monoclinic Sc2Zr2Fe2SiGe3 (space group #8)
functional: r²SCAN
density: 6.320 g/cm³
mean distance to the nearest neighbour: 2.481 Å
lattice constant a: 9.964 Å
lattice constant b: 3.949 Å
lattice constant c: 9.606 Å
β of the conventional cell: 118.8 °

orthorhombic MoRu3Ni2 (space group #38), (010) face, 8.0 Å film
functional: PBEsol
mean distance to the nearest neighbour: 2.486 Å
distance between the film's outermost nuclei: 6.500 Å
shortest distance between two atoms: 2.389 Å

trigonal Li2PdBr6 (space group #162), freestanding sheet, 4 layers
functional: LDA
ionization potential: 7.0 eV

orthorhombic Pb3SnS4 (space group #38), neutral Sn on the S site (Sn_S) (next to 3 Pb and 2 Sn), 24-atom cell
functional: LDA
computed gap between filled and empty levels: 0.000 eV

triclinic Ba2Se3 (space group #2), (010) face, 19.6 Å film
functional: TASK
computed band gap: 2.3 eV

orthorhombic LuMnO3 (space group #62), Pb replacing Mn (Pb_Mn), 25% Pb
functional: PBEsol
computed gap between filled and empty levels: 0.000 eV

HfZrCo2Zn (space group Imm2)
functional: r²SCAN
density of states within about 0.4 eV of the Fermi level: 0.818 states/eV per atom
energy of mixing from Hf2Co2Zn and Zr2Co2Zn in the Immm structure: 2.131 meV/atom

rhombohedral HgZn4STe4 (space group #160), (11-20) face, 4.3 Å film
functional: PBEsol
ionization potential: 5.4 eV